MgNb2O5 (Cmcm) by r2SCAN+rVV10 → atomic volume 14.0 Å3/atom
BIr (Pnma) by MACE-MPA-0 (machine-learned potential) → atomic volume 11.1 Å3/atom
CuN2P (I-42d), +0.75% uniaxial deformation along [110] by DFT (r2SCAN) → atomic volume 9.6 Å3/atom
GeSSnTe (Pmn21) by rev-vdW-DF2 → atomic volume 26.6 Å3/atom
CaO5TeZn (C2/c) by DFT-PBEsol → atomic volume 13.0 Å3/atom
Bi4Rh4SSe3 (R3), +1.6% uniaxial deformation along [11-20] by HISS+SOC → atomic volume 20.5 Å3/atom
Ba3Ga2O9W (P-3m1) by DFT-PBEsol → atomic volume 12.7 Å3/atom
Ag2TlBiI4Br2 (P1) by MACE-MPA-0+D3(BJ) (machine-learned potential) → atomic volume 37.0 Å3/atom
ZrNI (P4/nmm) by MACE-MPA-0+D3(BJ) (machine-learned potential) → atomic volume 22.3 Å3/atom
ordered Cs0.5Rb0.5Te (Pmc21), biaxial ε∥ = -2%, (001) plane by PET-OMat-S+D3(BJ) (machine-learned potential) → atomic volume 40.3 Å3/atom
Li3F2Cl (P-3m1) by WC → atomic volume 11.0 Å3/atom
BiO5Ta (C2/c) by DFT (r2SCAN) → atomic volume 17.0 Å3/atom
Cd2Pb2S3Te (Cm), +1.6% uniaxial deformation along [010] by hybrid DFT (HSE06) → atomic volume 26.4 Å3/atom
Hg2Se3Zn (P3m1), P = 4 GPa by SOGGA → atomic volume 24.8 Å3/atom
BeCd4SeTe4 (R3m) by DFT (r2SCAN) → atomic volume 31.4 Å3/atom
Nb8In (Fmmm) by hybrid DFT (HSE06) → atomic volume 18.2 Å3/atom